Relaxed structures from a DFT study of CH3O adsorbed on Ru(10-15) precovered with 2.4 Me-amd per nm²

They can include metastable forms and reference structures, such as a clean host or a free molecule. Learned potentials proposed many of the starting structures, and made any amorphous part.

A slab (C17H39N8ORu100), relaxed in rev-vdW-DF2 with the first 50 atoms held:
165
Lattice="14.2115 0 0 -6.4626 11.9131 0 0 0 25" pbc="T T F"
Ru 7.378 0.919 6
Ru 6.086 3.301 6
Ru 4.793 5.684 6
Ru 3.501 8.067 6
Ru 2.208 10.449 6
Ru 0.273 0.148 6.134
Ru -1.02 2.53 6.134
Ru -2.312 4.913 6.134
Ru -3.605 7.296 6.134
Ru -4.897 9.678 6.134
Ru 4.793 1.058 6.803
Ru 3.501 3.441 6.803
Ru 2.208 5.824 6.803
Ru 0.916 8.206 6.803
Ru -0.377 10.589 6.803
Ru 11.899 0.287 6.937
Ru 10.607 2.67 6.937
Ru 9.314 5.053 6.937
Ru 8.022 7.435 6.937
Ru 6.729 9.818 6.937
Ru 2.208 1.198 7.607
Ru 0.916 3.581 7.607
Ru -0.377 5.963 7.607
Ru -1.669 8.346 7.607
Ru -2.962 10.729 7.607
Ru 9.314 0.427 7.741
Ru 8.022 2.81 7.741
Ru 6.729 5.192 7.741
Ru 5.437 7.575 7.741
Ru 4.144 9.957 7.741
Ru -0.377 1.338 8.411
Ru -1.669 3.72 8.411
Ru -2.962 6.103 8.411
Ru -4.254 8.485 8.411
Ru -5.547 10.868 8.411
Ru 6.729 0.567 8.544
Ru 5.437 2.949 8.544
Ru 4.144 5.332 8.544
Ru 2.852 7.714 8.544
Ru 1.559 10.097 8.544
Ru 11.25 1.477 9.214
Ru 9.957 3.86 9.214
Ru 8.665 6.242 9.214
Ru 7.372 8.625 9.214
Ru 6.08 11.008 9.214
Ru 4.144 0.706 9.348
Ru 2.852 3.089 9.348
Ru 1.559 5.471 9.348
Ru 0.267 7.854 9.348
Ru -1.026 10.237 9.348
Ru 8.68 1.634 10.034
Ru 6.094 6.383 10.036
Ru 4.789 8.764 10.022
Ru 3.492 11.151 10.015
Ru 1.574 0.847 10.12
Ru 0.275 3.232 10.119
Ru 7.387 4.007 10.051
Ru -1.021 5.617 10.128
Ru -2.308 7.992 10.121
Ru -3.609 10.376 10.118
Ru 6.079 1.762 10.762
Ru 4.771 4.129 10.782
Ru 3.488 6.528 10.779
Ru 2.211 8.906 10.756
Ru 0.906 11.284 10.791
Ru 13.171 0.984 10.938
Ru 11.886 3.355 10.941
Ru 9.289 8.132 10.93
Ru 7.998 10.522 10.934
Ru 10.591 5.746 10.965
Ru 3.474 1.884 11.639
Ru 2.186 4.267 11.641
Ru -0.394 9.027 11.64
Ru -1.701 11.421 11.637
Ru 10.605 1.099 11.718
Ru 0.897 6.644 11.651
Ru 6.7 8.292 11.715
Ru 5.404 10.651 11.727
Ru 9.252 3.47 11.846
Ru 7.941 5.855 11.826
Ru 0.876 1.997 12.326
Ru -0.414 4.416 12.339
Ru -1.691 6.796 12.349
Ru -2.96 9.178 12.307
Ru -4.297 11.539 12.33
Ru 7.918 1.201 12.476
Ru 6.581 3.579 12.489
Ru 5.315 5.973 12.475
Ru 4.06 8.396 12.474
Ru 2.78 10.748 12.479
Ru 12.664 2.2 13.145
Ru 11.344 4.587 13.106
Ru 8.766 9.34 13.106
Ru 7.391 11.733 13.138
Ru 9.975 7.036 13.174
Ru 0.303 10.948 13.216
Ru 5.441 1.386 13.297
Ru 4.119 3.737 13.311
Ru 2.861 6.221 13.307
Ru 1.553 8.559 13.286
N 9.609 3.856 13.945
N 8.335 5.933 13.902
H 6.558 6.99 14.287
H 9.85 1.825 14.421
C 9.373 5.158 14.467
O 9.527 8.47 14.837
C 9.472 2.741 14.897
H 1.734 4.327 14.914
C 7.351 6.466 14.856
H 6.513 9.582 14.891
H -2.896 9.557 14.985
H 8.402 2.601 15.142
N 3.319 2.955 15.057
N 6.773 11.643 15.084
N 12.791 2.003 15.206
H 1.224 2.664 15.242
H -0.543 9.115 15.2
N 4.921 1.284 15.261
N 3.013 6.593 15.34
N 1.301 8.153 15.271
H -1.633 4.075 15.393
H 6.901 5.635 15.421
C 1.996 3.422 15.473
H 4.66 5.319 15.484
H 7.798 7.201 15.544
C -3.692 9.112 15.618
H 6.595 0.136 15.732
C 3.796 1.879 15.694
C 6.618 10.322 15.697
C 12.977 0.823 15.815
H 10.034 2.909 15.828
C 9.648 5.369 15.946
C -1.473 3.199 16.043
C 2.163 7.409 15.977
C 0.177 8.78 15.961
C 5.582 0.31 16.125
C 4.081 5.988 16.131
H -1.408 11.253 16.139
H 10.63 4.965 16.215
H 9.652 6.441 16.174
H -4.15 9.924 16.215
H -3.223 8.379 16.302
H 7.494 10.035 16.307
H 5.705 10.265 16.317
H 2.01 1.005 16.48
H 4.765 6.755 16.541
H -0.526 3.366 16.588
H 1.959 3.659 16.554
H 8.886 4.882 16.581
H -0.349 8.067 16.621
H 0.487 9.659 16.555
C 3.012 1.292 16.844
H 11.926 3.157 16.789
H 3.692 5.386 16.971
H 5.68 0.676 17.164
H 3.486 0.399 17.258
C 12.909 0.745 17.323
C 2.208 7.494 17.484
H 11.886 0.939 17.687
H 2.867 2.019 17.657
H 6.765 11.681 17.697
H -0.653 1.51 17.773
H 3.224 7.756 17.816
H 1.962 6.524 17.945
H 1.52 8.246 17.876

A slab (C17H39N8ORu100), relaxed in rev-vdW-DF2 with the first 50 atoms held:
165
Lattice="14.2115 0 0 -6.4626 11.9131 0 0 0 25" pbc="T T F"
Ru 7.378 0.919 6
Ru 6.086 3.301 6
Ru 4.793 5.684 6
Ru 3.501 8.067 6
Ru 2.208 10.449 6
Ru 0.273 0.148 6.134
Ru -1.02 2.53 6.134
Ru -2.312 4.913 6.134
Ru -3.605 7.296 6.134
Ru -4.897 9.678 6.134
Ru 4.793 1.058 6.803
Ru 3.501 3.441 6.803
Ru 2.208 5.824 6.803
Ru 0.916 8.206 6.803
Ru -0.377 10.589 6.803
Ru 11.899 0.287 6.937
Ru 10.607 2.67 6.937
Ru 9.314 5.053 6.937
Ru 8.022 7.435 6.937
Ru 6.729 9.818 6.937
Ru 2.208 1.198 7.607
Ru 0.916 3.581 7.607
Ru -0.377 5.963 7.607
Ru -1.669 8.346 7.607
Ru -2.962 10.729 7.607
Ru 9.314 0.427 7.741
Ru 8.022 2.81 7.741
Ru 6.729 5.192 7.741
Ru 5.437 7.575 7.741
Ru 4.144 9.957 7.741
Ru -0.377 1.338 8.411
Ru -1.669 3.72 8.411
Ru -2.962 6.103 8.411
Ru -4.254 8.485 8.411
Ru -5.547 10.868 8.411
Ru 6.729 0.567 8.544
Ru 5.437 2.949 8.544
Ru 4.144 5.332 8.544
Ru 2.852 7.714 8.544
Ru 1.559 10.097 8.544
Ru 11.25 1.477 9.214
Ru 9.957 3.86 9.214
Ru 8.665 6.242 9.214
Ru 7.372 8.625 9.214
Ru 6.08 11.008 9.214
Ru 4.144 0.706 9.348
Ru 2.852 3.089 9.348
Ru 1.559 5.471 9.348
Ru 0.267 7.854 9.348
Ru -1.026 10.237 9.348
Ru 8.681 1.634 10.034
Ru 6.094 6.383 10.036
Ru 4.789 8.764 10.022
Ru 3.492 11.151 10.015
Ru 1.574 0.847 10.12
Ru 0.275 3.232 10.119
Ru 7.387 4.007 10.051
Ru -1.021 5.617 10.128
Ru -2.308 7.992 10.121
Ru -3.609 10.376 10.118
Ru 6.079 1.762 10.761
Ru 4.771 4.129 10.781
Ru 3.488 6.528 10.779
Ru 2.211 8.906 10.755
Ru 0.906 11.284 10.791
Ru 13.172 0.984 10.938
Ru 11.886 3.355 10.941
Ru 9.289 8.132 10.93
Ru 7.998 10.522 10.934
Ru 10.592 5.746 10.965
Ru 3.474 1.884 11.64
Ru 2.186 4.267 11.642
Ru -0.394 9.027 11.64
Ru -1.7 11.421 11.637
Ru 10.605 1.099 11.719
Ru 0.897 6.644 11.651
Ru 6.7 8.292 11.715
Ru 5.404 10.651 11.726
Ru 9.252 3.471 11.846
Ru 7.941 5.856 11.826
Ru 0.876 1.997 12.327
Ru -0.413 4.415 12.339
Ru -1.69 6.796 12.349
Ru -2.959 9.178 12.307
Ru -4.297 11.539 12.33
Ru 7.919 1.201 12.475
Ru 6.581 3.58 12.489
Ru 5.315 5.973 12.475
Ru 4.06 8.396 12.474
Ru 2.78 10.748 12.479
Ru 12.664 2.2 13.146
Ru 11.344 4.587 13.106
Ru 8.766 9.341 13.106
Ru 7.391 11.733 13.138
Ru 9.975 7.036 13.173
Ru 0.303 10.948 13.216
Ru 5.441 1.387 13.297
Ru 4.119 3.737 13.31
Ru 2.86 6.222 13.308
Ru 1.553 8.559 13.285
N 9.609 3.858 13.945
N 8.335 5.935 13.902
H 6.558 6.991 14.287
H 9.845 1.826 14.422
C 9.374 5.16 14.467
O 9.531 8.474 14.837
C 9.469 2.744 14.898
H 1.734 4.316 14.914
C 7.353 6.47 14.856
H 6.495 9.577 14.88
H -2.888 9.557 14.98
H 8.399 2.607 15.142
N 3.333 2.963 15.065
N 6.762 11.637 15.08
N 12.785 1.998 15.205
H -0.522 9.144 15.217
N 4.949 1.305 15.269
H 1.243 2.652 15.27
N 3.02 6.6 15.34
N 1.316 8.169 15.274
H -1.637 4.07 15.396
H 6.904 5.64 15.424
C 2.009 3.422 15.484
H 4.66 5.316 15.483
H 7.8 7.207 15.542
C -3.686 9.117 15.615
H 6.637 0.173 15.726
C 3.829 1.902 15.713
C 6.6 10.314 15.689
C 12.965 0.816 15.813
H 10.031 2.911 15.829
C 9.65 5.373 15.945
C -1.477 3.192 16.044
C 2.183 7.428 15.978
C 0.207 8.815 15.972
C 5.633 0.352 16.139
C 4.091 5.995 16.128
H 10.631 4.968 16.214
H 9.655 6.444 16.173
H -4.142 9.935 16.207
H -1.353 11.294 16.187
H -3.22 8.387 16.304
H 7.474 10.023 16.3
H 5.685 10.259 16.305
H 4.783 6.761 16.526
H 0.533 9.7 16.547
H 2.064 1.042 16.561
H -0.528 3.358 16.586
H 1.976 3.673 16.561
H 8.888 4.886 16.581
H -0.313 8.116 16.651
H 11.924 3.151 16.792
C 3.074 1.337 16.893
H 3.705 5.403 16.977
H 5.754 0.741 17.167
H 3.56 0.453 17.314
C 12.887 0.733 17.319
C 2.251 7.535 17.483
H 11.86 0.917 17.676
H 2.948 2.081 17.695
H 6.749 11.671 17.692
H -0.684 1.502 17.777
H 3.273 7.797 17.796
H 1.572 8.296 17.874
H 2.007 6.573 17.962

A slab (C17H39N8ORu100), relaxed in rev-vdW-DF2 with the first 50 atoms held:
165
Lattice="14.2115 0 0 -6.4626 11.9131 0 0 0 25" pbc="T T F"
Ru 7.378 0.919 6
Ru 6.086 3.301 6
Ru 4.793 5.684 6
Ru 3.501 8.067 6
Ru 2.208 10.449 6
Ru 0.273 0.148 6.134
Ru -1.02 2.53 6.134
Ru -2.312 4.913 6.134
Ru -3.605 7.296 6.134
Ru -4.897 9.678 6.134
Ru 4.793 1.058 6.803
Ru 3.501 3.441 6.803
Ru 2.208 5.824 6.803
Ru 0.916 8.206 6.803
Ru -0.377 10.589 6.803
Ru 11.899 0.287 6.937
Ru 10.607 2.67 6.937
Ru 9.314 5.053 6.937
Ru 8.022 7.435 6.937
Ru 6.729 9.818 6.937
Ru 2.208 1.198 7.607
Ru 0.916 3.581 7.607
Ru -0.377 5.963 7.607
Ru -1.669 8.346 7.607
Ru -2.962 10.729 7.607
Ru 9.314 0.427 7.741
Ru 8.022 2.81 7.741
Ru 6.729 5.192 7.741
Ru 5.437 7.575 7.741
Ru 4.144 9.957 7.741
Ru -0.377 1.338 8.411
Ru -1.669 3.72 8.411
Ru -2.962 6.103 8.411
Ru -4.254 8.485 8.411
Ru -5.547 10.868 8.411
Ru 6.729 0.567 8.544
Ru 5.437 2.949 8.544
Ru 4.144 5.332 8.544
Ru 2.852 7.714 8.544
Ru 1.559 10.097 8.544
Ru 11.25 1.477 9.214
Ru 9.957 3.86 9.214
Ru 8.665 6.242 9.214
Ru 7.372 8.625 9.214
Ru 6.08 11.008 9.214
Ru 4.144 0.706 9.348
Ru 2.852 3.089 9.348
Ru 1.559 5.471 9.348
Ru 0.267 7.854 9.348
Ru -1.026 10.237 9.348
Ru 8.681 1.634 10.034
Ru 6.094 6.383 10.036
Ru 4.789 8.764 10.022
Ru 3.492 11.151 10.015
Ru 1.574 0.847 10.12
Ru 0.275 3.232 10.119
Ru 7.387 4.007 10.051
Ru -1.021 5.617 10.128
Ru -2.308 7.992 10.121
Ru -3.609 10.376 10.118
Ru 6.079 1.762 10.761
Ru 4.771 4.129 10.781
Ru 3.488 6.528 10.779
Ru 2.211 8.906 10.756
Ru 0.906 11.284 10.791
Ru 13.171 0.984 10.938
Ru 11.886 3.355 10.941
Ru 9.289 8.132 10.93
Ru 7.998 10.522 10.934
Ru 10.591 5.746 10.965
Ru 3.474 1.884 11.639
Ru 2.186 4.267 11.641
Ru -0.394 9.027 11.64
Ru -1.701 11.421 11.637
Ru 10.605 1.099 11.719
Ru 0.897 6.644 11.65
Ru 6.7 8.292 11.715
Ru 5.404 10.651 11.727
Ru 9.252 3.47 11.846
Ru 7.941 5.855 11.826
Ru 0.876 1.997 12.327
Ru -0.414 4.416 12.339
Ru -1.691 6.796 12.349
Ru -2.96 9.178 12.307
Ru -4.297 11.539 12.33
Ru 7.918 1.201 12.475
Ru 6.581 3.579 12.489
Ru 5.315 5.973 12.475
Ru 4.06 8.396 12.474
Ru 2.78 10.748 12.479
Ru 12.664 2.2 13.145
Ru 11.344 4.587 13.106
Ru 8.765 9.34 13.106
Ru 7.391 11.733 13.138
Ru 9.975 7.036 13.174
Ru 0.303 10.948 13.216
Ru 5.441 1.386 13.296
Ru 4.12 3.736 13.311
Ru 2.861 6.221 13.307
Ru 1.553 8.559 13.286
N 9.609 3.857 13.945
N 8.334 5.934 13.903
H 6.558 6.99 14.287
H 9.849 1.826 14.421
C 9.374 5.159 14.467
O 9.526 8.472 14.838
C 9.471 2.743 14.897
H 1.734 4.32 14.913
C 7.351 6.468 14.856
H 6.501 9.578 14.881
H -2.898 9.561 14.986
H 8.4 2.603 15.141
N 3.325 2.956 15.06
N 6.765 11.638 15.081
N 12.787 1.999 15.205
H -0.545 9.116 15.198
N 4.931 1.287 15.262
H 1.232 2.656 15.253
N 3.011 6.594 15.34
N 1.299 8.153 15.27
H -1.63 4.071 15.396
H 6.902 5.637 15.422
C 2.001 3.419 15.477
H 4.661 5.322 15.485
H 7.798 7.203 15.544
C -3.695 9.117 15.618
H 6.607 0.139 15.723
C 3.808 1.883 15.699
C 6.602 10.315 15.69
C 12.966 0.817 15.813
H 10.032 2.91 15.829
C 9.649 5.371 15.946
C -1.475 3.193 16.044
C 2.161 7.409 15.976
C 0.174 8.781 15.959
C 5.598 0.317 16.126
C 4.081 5.992 16.131
H 10.631 4.966 16.214
H 9.654 6.443 16.173
H -4.154 9.93 16.212
H -1.394 11.261 16.151
H -3.226 8.386 16.306
H 7.473 10.026 16.305
H 5.684 10.259 16.302
H 2.03 1.009 16.504
H 4.763 6.761 16.54
H -0.528 3.356 16.591
H 1.966 3.662 16.556
H 8.887 4.884 16.581
H -0.353 8.066 16.618
H 0.483 9.658 16.555
H 11.923 3.153 16.789
C 3.033 1.303 16.859
H 3.694 5.39 16.973
H 5.707 0.69 17.161
H 3.513 0.415 17.278
C 12.889 0.736 17.32
C 2.206 7.496 17.483
H 11.865 0.932 17.677
H 2.89 2.037 17.667
H 6.739 11.669 17.693
H -0.673 1.497 17.776
H 3.221 7.764 17.815
H 1.965 6.525 17.945
H 1.514 8.245 17.875

A slab (C17H39N8ORu100), relaxed in rev-vdW-DF2 with the first 50 atoms held:
165
Lattice="14.2115 0 0 -6.4626 11.9131 0 0 0 25" pbc="T T F"
Ru 7.378 0.919 6
Ru 6.086 3.301 6
Ru 4.793 5.684 6
Ru 3.501 8.067 6
Ru 2.208 10.449 6
Ru 0.273 0.148 6.134
Ru -1.02 2.53 6.134
Ru -2.312 4.913 6.134
Ru -3.605 7.296 6.134
Ru -4.897 9.678 6.134
Ru 4.793 1.058 6.803
Ru 3.501 3.441 6.803
Ru 2.208 5.824 6.803
Ru 0.916 8.206 6.803
Ru -0.377 10.589 6.803
Ru 11.899 0.287 6.937
Ru 10.607 2.67 6.937
Ru 9.314 5.053 6.937
Ru 8.022 7.435 6.937
Ru 6.729 9.818 6.937
Ru 2.208 1.198 7.607
Ru 0.916 3.581 7.607
Ru -0.377 5.963 7.607
Ru -1.669 8.346 7.607
Ru -2.962 10.729 7.607
Ru 9.314 0.427 7.741
Ru 8.022 2.81 7.741
Ru 6.729 5.192 7.741
Ru 5.437 7.575 7.741
Ru 4.144 9.957 7.741
Ru -0.377 1.338 8.411
Ru -1.669 3.72 8.411
Ru -2.962 6.103 8.411
Ru -4.254 8.485 8.411
Ru -5.547 10.868 8.411
Ru 6.729 0.567 8.544
Ru 5.437 2.949 8.544
Ru 4.144 5.332 8.544
Ru 2.852 7.714 8.544
Ru 1.559 10.097 8.544
Ru 11.25 1.477 9.214
Ru 9.957 3.86 9.214
Ru 8.665 6.242 9.214
Ru 7.372 8.625 9.214
Ru 6.08 11.008 9.214
Ru 4.144 0.706 9.348
Ru 2.852 3.089 9.348
Ru 1.559 5.471 9.348
Ru 0.267 7.854 9.348
Ru -1.026 10.237 9.348
Ru 8.681 1.619 10.027
Ru 7.385 4.007 10.005
Ru 6.084 6.377 10.011
Ru 4.784 8.768 10.015
Ru 3.498 11.148 10.024
Ru 1.569 0.844 10.116
Ru 0.279 3.232 10.122
Ru -1.011 5.613 10.12
Ru -2.309 8.002 10.122
Ru -3.592 10.379 10.128
Ru 6.08 1.733 10.786
Ru 4.765 4.157 10.79
Ru 3.505 6.527 10.758
Ru 2.192 8.904 10.782
Ru 0.921 11.29 10.784
Ru 13.183 0.974 10.939
Ru 11.889 3.367 10.936
Ru 10.595 5.751 10.938
Ru 9.299 8.147 10.948
Ru 8.004 10.509 10.954
Ru 3.471 1.877 11.628
Ru 0.899 6.65 11.637
Ru 10.596 1.117 11.729
Ru 9.305 3.516 11.713
Ru 2.197 4.268 11.65
Ru 8.016 5.89 11.712
Ru 6.703 8.261 11.696
Ru -0.396 9.026 11.658
Ru 5.406 10.641 11.727
Ru -1.684 11.417 11.664
Ru 0.878 2.017 12.339
Ru -0.412 4.401 12.337
Ru -1.697 6.778 12.32
Ru -2.997 9.18 12.339
Ru -4.298 11.532 12.344
Ru 6.681 3.675 12.433
Ru 7.966 1.268 12.514
Ru 5.353 5.997 12.476
Ru 4.058 8.392 12.473
Ru 2.808 10.73 12.475
Ru 12.589 2.205 13.081
Ru 11.293 4.611 13.137
Ru 10.074 6.98 13.149
Ru 8.643 9.344 13.142
Ru 7.457 11.735 13.124
Ru 5.497 1.411 13.288
Ru 4.131 3.814 13.268
Ru 2.913 6.169 13.292
Ru 1.573 8.509 13.292
Ru 0.326 10.945 13.291
H 7.713 3.83 14.155
N 7.329 1.759 14.584
H 2.624 1.359 14.785
O 4.421 2.447 14.803
H 7.906 6.92 14.757
H 6.164 7.223 14.846
N 7.402 8.959 14.776
H -0.862 8.873 14.911
N 6.725 11.173 14.937
C 7.435 3.158 15.016
N 0.83 7.644 15.041
H -1.23 7.153 15.132
H 10.86 2.571 15.16
N 10.869 4.652 15.15
N 10.364 6.913 15.208
C 7.154 7.58 15.201
N 0.95 11.457 15.246
N 2.652 6.241 15.31
H -3.852 9.004 15.269
C 6.603 9.892 15.313
H 11.372 0.294 15.379
H 12.877 1.266 15.387
C -0.538 7.964 15.434
C 3.369 1.772 15.49
H 6.51 3.523 15.492
C 7.433 0.821 15.574
C 12.443 0.285 15.655
H 8.293 3.315 15.69
H 4.554 5.541 15.786
C 1.474 6.713 15.751
H 4.896 8.704 15.807
H 1.715 9.589 15.767
C 11.026 3.396 15.871
C 10.618 5.769 15.853
C -3.877 8.162 15.974
H 3.799 0.945 16.083
H 2.859 2.478 16.172
C 3.556 5.576 16.244
H 12.04 3.29 16.298
H 7.194 7.476 16.303
C 5.526 9.473 16.285
C 1.367 10.5 16.266
H 3.258 4.535 16.457
H -0.636 8.13 16.522
H -3.006 8.257 16.644
H 9.414 8.267 16.574
H 4.872 10.306 16.56
H 10.297 3.277 16.693
H 12.544 0.184 16.752
H -0.151 5.752 16.758
H 0.535 10.224 16.94
H 2.199 10.89 16.875
C 7.551 1.265 17.012
C 0.847 6.149 17.004
H 6.931 2.152 17.19
H 3.629 6.126 17.2
H 5.944 9.036 17.206
H 8.592 1.529 17.27
H 1.442 5.332 17.422
C 10.622 5.698 17.363
H 7.225 0.476 17.698
H 9.758 5.113 17.72
H -2.685 5.193 17.736
H 10.562 6.686 17.826
H 0.711 6.917 17.783
